Crystal  System  Theory  Remark  Result
amorphous SiO2 with 4.1 Si-CH3 per nm²  etch step (*O)3Si(CH3) + HF(g) + H2O(g) → (*O)2SiF(CH3) + *OH + H2O(g) (HF breaking the Si-O back bond, with H2O as the proton's relay), at the Si that starts bonded to O at 1.62, O at 1.64, O at 1.67 and C at 1.85 Å, whose 1.62 Å bond breaks, 1.45 nm² cell  r2SCAN+rVV10  one patch of a glass that a learned potential made; one site of one small amorphous model; charges from the smooth valence density  transition-state Bader charge q of the reacting silicon atom 3.12 e; transition-state Bader charge q of the reacting fluorine atom -0.84 e
amorphous Si3N4 with 4.3 NH2 and 4.3 NH per 100 Å² of surface  reaction MeSO3H → O3SMe* + H* (by O-H scission, opening one of the surface's Si-N bonds; MeSO3H = methanesulfonic acid), 1.16 nm² of surface per supercell  r2SCAN+rVV10  one patch of a glass that a learned potential made; the slab has a lower form  transition-state Bader charge of the reacting Si atom 3.18 e; transition-state Bader charge of the reacting N atom -1.58 e; transition-state Bader charge of the reacting O atom -1.52 e; transition-state Bader charge of the reacting H atom 0.38 e